DFT results

1. amorphous InGaZnO4 of low density (5.24 g/cm³), O atom (bonded to 2 Ga and 1 Zn; 3.18 Å from the defect) at interstitial H (charge -1; as H on metal; nearest metals Zn at 1.6 Å, Zn at 1.8 Å, Zn at 3.3 Å, Ga at 3.4 Å and Ga at 3.7 Å): HSE06 on r2SCAN geometries (remark: such values missed their lab check; a learned potential made the glass; usually not the lowest form at this charge) ¹⁷O quadrupolar coupling constant C_Q 5.02 MHz
2. hydrogen-terminated silicon (110) surface with one H on each topmost atom, recoil ejection of SiH from the surface, kick along the outward normal to the group SiH as a whole, which has 3 Si-Si bonds to the surface and whose Si lies 1.22 Å below the highest atom, 1.25 nm² cell at 0 K: r2SCAN+rVV10 on r2SCAN geometries (remark: the same calculation in r2SCAN missed its lab check on differences between elements' cohesive energies) unrelaxed removal energy of neutral SiH (all atoms fixed) 7.47 eV
3. the transition state of the gas-phase silylation ScCp2Cl + SiH4 → Sc(SiH3)Cp2 + HCl, singlet path: ωB97X-D3(BJ) Sc···Cl separation in the bond undergoing cleavage 2.75 Å, Mayer bond order of the breaking Sc–Cl bond 0.40, H···Si separation in the bond undergoing cleavage 2.27 Å, Mayer bond order of the breaking H–Si bond 0.09, Sc-Si distance (forming bond) 2.74 Å, Mayer's bond order for the nascent scandium-silicon bond 0.79
4. gaseous POCl2, name: dichlorooxophosphorus: binary-encounter-Bethe (BEB) theory on Hartree-Fock orbitals with an ωB97M-V threshold (remark: not checked against measurements) σ_max (total electron-impact ionization) 9.51 Å², incident electron energy at maximum ionization cross section 79 eV
5. polar o-phase (Pca21) HfO2 (001) film with 6 layers of metal ions and vacuum on both sides, polar axis c, 1×2 cell, with 2 × (OH⁻ added on the positive face and H⁺ added on the negative face), doped with 2 Sc for Hf and 1 O vacancy per 52 Å² cell, dopants in the outermost cation layer at the polarization's positive face: r2SCAN+rVV10 (remark: not checked against measurements; sensitive to the arrangement of H; the k-mesh can miss a band edge) ionisation energy of the positively polarised face 6.65 eV, IP on the negative side of the polarization 5.64 eV, E_ea (positively polarised face) 2.66 eV, electron affinity E_vac − E_C on the side with negative bound polarization charge 1.65 eV, calculated electronic band gap (counting any surface states) 4.0 eV
6. zinc-blende-type AlN alloyed with Zn and Zr at cation fractions of 12.5% and 12.5%, respectively, stress-free, one quasi-random Al36Zn6Zr6N48 cell: r2SCAN+rVV10 mean Bader charge on Al atoms 2.49 e, mean Bader charge on Zr atoms 2.26 e, mean Bader charge on Zn atoms 1.06 e, mean Bader charge on N atoms -2.28 e
7. monoclinic P21/c HfO2, clamped to the polar phase's (001) plane at +1% biaxial strain, in its own lowest orientation: DFT (r2SCAN) (remark: not checked against measurements) orientationally averaged static dielectric constant, clamped cell 18.4, clamped out-of-plane static dielectric constant with the long axis normal to the film and the 2-fold axis in-plane 15.2, average high-frequency dielectric constant ε_∞ 4.57, ε_min^S (static, smallest principal value) 14.9, intermediate principal value of the clamped static dielectric tensor 19.9, largest principal static dielectric constant at fixed strain 20.3
8. α-quartz SiO2 in P3221, Ga on Si's site next to interstitial H, charge -1, spin 1/2, about C1 symmetry, nucleus: Ga with 3 O at 1.82 to 1.93 Å, part of the defect and with the most spin: hybrid DFT (HSE06) (remark: this charge is never the stable one; the isotropic part lacks core polarization) ⁶⁹Ga principal hyperfine coupling constant (smallest in magnitude) 4342 MHz, intermediate-magnitude principal value of the ⁶⁹Ga hyperfine tensor 4343 MHz, principal value of A(⁶⁹Ga) with the greatest magnitude 4620 MHz
9. reaction Ti(N(CH3)2)(NH3)* → Ti(N(CH3)2)* + NH3* on N/Ti-terminated TiN(100): harmonic transition-state theory on RPBE//rev-vdW-DF2 log10 of the rate constant of the forward reaction in s⁻¹ at 200 °C 7.3, log10 of the rate constant of the forward reaction in s⁻¹ at 300 °C 8.3, log10 of the rate constant of the forward reaction in s⁻¹ at 400 °C 9.0, log10 of the reverse rate constant in s⁻¹ at 300 °C, per site at unit coverages 12.2
10. a single Au adatom on bare AlN(10-10): rev-vdW-DF2 (remark: the same calculation in r2SCAN+rVV10 missed its lab check on barriers) surface migration energy by the hopping mechanism, easiest direction 0.369 eV, adatom migration barrier for hopping in the second most favorable direction 0.698 eV
11. H3PO4-facilitated water attack on cluster-modeled SiO2 (SiF3-OSi(OH)3) with Si-O bond rupture in an aqueous medium, 3 further explicit waters, etchant at 1 mol/L, associative path: LC-ωPBE-D3(BJ)/SMD//B3LYP-D4 (remark: this method missed its lab check) G(product complex) − G(separated reactants) at 25 °C 20.3 kJ mol⁻¹
12. rutile stannic oxide in P4_2/mnm, No. 136, Y_Sn, charge -1: DFT-PBEsol shortest Y–O distance around Y (×2) 2.18 Å, Y–O bond-stretching force constant (2 nearest O neighbours) 6.3 eV/Å², 3rd to 6th shortest Y–O interatomic distance 2.20 Å, spring constant for stretching between yttrium and the 3rd to 6th closest oxygen atoms 5.7 eV/Å²
13. CH2NCH2 adsorbed on the Al/Co termination of CoAl(110): RPBE//rev-vdW-DF2 (remark: the same calculation in rev-vdW-DF2 missed its lab check) formation energy relative to CH4(g), NH3(g) and H2(g) 3.01 eV
14. gaseous SnCl2I2, name: dichlorodiiodotin: ωB97M-V without VV10//ωB97X-D3(BJ) (remark: not checked against measurements) mean electronic polarisability at zero frequency 20.4 Å^3
15. an isolated pair of neutral N and Na atoms, lowest electronic state found, relative to the separate atoms: scalar-relativistic r2SCAN (remark: not checked against measurements) interaction potential at an internuclear distance of 0.7 Å 72.76 eV, interaction potential at an internuclear distance of 0.8 Å 45.04 eV, interaction potential at an internuclear distance of 0.9 Å 29.39 eV, interaction potential at an internuclear distance of 1 Å 19.99 eV, interaction potential at an internuclear distance of 1.1 Å 13.92 eV, interaction potential at an internuclear distance of 1.2 Å 9.781 eV
16. elementary step Mo(C6H6)(CO)* + * → Mo(C6H6)* + CO* on Mo(110): r2SCAN+rVV10//rev-vdW-DF2 (remark: this method puts whole depositions too far uphill; close to its periodic image, so may depend on the cell's size) ΔE_r (each adsorbed species calculated separately) 0.64 eV
17. Si(001)-(2×1)-Cl surface, reaction GeH4(g) + Cl* → GeH3* + HCl(g) (exchange with a surface group; the two bonds swap partners) at a surface Ge atom next to Ge, 2.36 nm² cell: HSE06-D3(BJ)//r2SCAN+rVV10 (remark: not checked against measurements; includes a rearrangement after desorption) desorption energy of the volatile product -0.14 eV
18. (Y,Ti):ZrO2, tetragonal P42/nmc, 6.25% Y plus 3.12% Ti cation-site substitution with compensating vacancies on 1.56% of O sites, stress-free, one quasi-random Zr29Y2TiO63 cell: r2SCAN+rVV10 (remark: not checked against measurements) Hill-averaged bulk modulus 197 GPa, shear modulus (Voigt–Reuss–Hill average) 68 GPa
19. an O vacancy near the interface of amorphous HfO2 on amorphous In2O3, 6.5 Å into the amorphous In2O3 from interface 1: DFT (r2SCAN) (remark: one site in one model; one charge is only metastable; the glass itself may hold the carrier; a lower structure may be missing; the same calculation in HSE06 missed its lab check) E(+2/+1) − E_V, with E_V of amorphous In2O3 1.67 eV, E(+2/0) − E_V, with E_V of amorphous In2O3 1.66 eV
20. gas-phase dissociative electron attachment e⁻ + ZnHMe → ZnH + CH3⁻: PBE0-D3(BJ)//ωB97X-D3(BJ) (remark: not checked against measurements) reaction threshold energy from thermochemistry at 0 K 3.09 eV
21. calcium monosilicide in Cmcm, No. 63, Ca_Si-V_Si pair: RPBE + transition-state theory with r2SCAN vibrations (remark: the same calculation in r2SCAN missed its lab check on diffusion in compounds; uses lower magnetic states in which it wasn't relaxed) log10 of the defect diffusion coefficient along the c axis in cm²/s at 300 °C -14.9
22. reaction Si(CH3)2(N(C(CH3)(NCH(CH3)2))(CH(CH3)2))* → Si(CH3)(N(C(CH3)(NCH(CH3)2))(CH(CH3)2))* + CH3* on Cu(111): harmonic transition-state theory on r2SCAN+rVV10//rev-vdW-DF2 (remark: the same calculation in rev-vdW-DF2 missed its lab check on barriers; a lower path, on which other bonds change too, may exist; the barrier may be too low, as DFT didn't follow the whole path) log10 of the rate constant of the forward reaction in s⁻¹ at 200 °C -1.7, log10 of the rate constant of the forward reaction in s⁻¹ at 300 °C 0.9, log10 of the rate constant of the forward reaction in s⁻¹ at 400 °C 2.7, log10 of the reverse rate constant in s⁻¹ at 300 °C, per site at unit coverages 5.0
23. gas-phase reaction Ti(N(CH3)2)4 → Ti(N(CH3)2)3 + N(CH3)2: a collision-limit estimate on ωB97M(2)//PBE0-D3(BJ) with Lindemann falloff (remark: not checked against measurements) log10 of an upper bound on the rate constant in s⁻¹ at 300 °C, in 100 Pa of N2 -11.4
24. ruthenium metal in Fm-3m, No. 225, Re substituting for Ru at the (111) coherent twin boundary: DFT (r2SCAN) (remark: not checked against measurements) E_seg at the site nearest the fault plane, negative for binding -0.087 eV
25. bare (111) facet of Cu2O, reaction Cu* + BCl3(g) → [1 B in Cu's place, with 2 Cl adsorbed]* + CuCl(g) at a top Cu atom (originally bonded to 1 O), 1.24 nm² cell: r2SCAN+rVV10 (remark: not checked against measurements; a state may be metastable; its electronic state is in doubt) conversion reaction energy -1.45 eV
26. gas-phase dissociative ionization e⁻ + MoO2(NMe2)2 → MoO2(NMe2) + NMe2⁺ + 2 e⁻: PBE0-D3(BJ)//ωB97X-D3(BJ) (remark: not checked against measurements; a ground state's spin is unsure; the ion is taken intact, though it has a lower isomer) reaction threshold energy from thermochemistry at 0 K 11.97 eV
27. Cl atom transfer from adsorbed SiClI2 to the Si-terminated (112) surface of tetragonal MoSi2, leaving SiI2*: harmonic transition-state theory on optB88-vdW//rev-vdW-DF2 (remark: the same calculation in rev-vdW-DF2 missed its lab check on barriers; a pose with a barely broken bond is lower; the saddle is mainly another motion than the bond's breaking) log10 of the reverse rate constant in s⁻¹ at 300 °C, per site at unit coverages 6.4
28. formation of solid iridium from Ir(CH2CHCH2)3(g) and 18 H2O(g) with release of 9 CO2(g) and 51/2 H2(g): ωB97M-V with measured sublimation enthalpies (remark: this method missed its lab check) 298 K reaction enthalpy 6.42 eV
29. WSi2N4 (monolayer, free-standing), defect: V_Si: rev-vdW-DF2 (remark: depends on the cell's size; not checked against measurements) formation energy when neutral (from diamond-structure Si) 8.66 eV
30. freestanding (001)-oriented rutile TiO2 (P42/mnm) film 10 cation layers thick, 2×2 cell, with 4 HCl taken up on each face per 84 Å² cell: r2SCAN+rVV10 (remark: not checked against measurements; sensitive to the arrangement of H; the k-mesh can miss a band edge) E_vac − E_CBM(bulk) averaged over both faces 5.79 eV
31. conversion of Al(N(CH3)2)* + H* to Al* + HN(CH3)2* over Al3Sc(111) (Al/Sc-terminated): harmonic transition-state theory on rev-vdW-DF2 (remark: this method missed its lab check on barriers; the saddle is only one stage's, and another may be higher; a lower path, on which other bonds change too, may exist; DFT didn't follow the whole path) log10 of the forward rate constant in site⁻¹ s⁻¹ at 200 °C and unit coverages -2.4, log10 of the forward rate constant in site⁻¹ s⁻¹ at 300 °C and unit coverages 0.2, log10 of the forward rate constant in site⁻¹ s⁻¹ at 400 °C and unit coverages 2.1, log10 of the reverse rate constant in s⁻¹ at 300 °C, per site at unit coverages 3.0
32. complexation equilibrium [Fe(H2O)6]²⁺ + C2O4²⁻ ⇌ [Fe(C2O4)(H2O)4] + 2 H2O in water, ligand, in any protonation state: oxalate: ωB97M-V/C-PCM//B3LYP-D4 with no outer waters (remark: the same calculation in ωB97M-V/SMD missed its lab check) base-10 logarithm of the binding constant K at 25 °C 19.2